Task: estimate the ωB97X-D3(BJ) result for gaseous Te(tBu)Cl⁻ (doublet, anion of: (tert-butyl)chlorotellurium).
Answer: net Hirshfeld charge on the Te atom -0.16 e, Hirshfeld (stockholder) charge of the tertiary butyl group -0.28 e, net Hirshfeld charge on the Cl atom -0.56 e, Hirshfeld atomic spin population of tellurium 0.71, stockholder spin population of the tert-butyl ligand 0.06 and Hirshfeld atomic spin population of chlorine 0.23